HSEsol gives titanium telluride (Ti5Te4) (I4/m) a density of states N(E) averaged over approximately EF ± 0.4 eV of 0.549 states/eV per atom.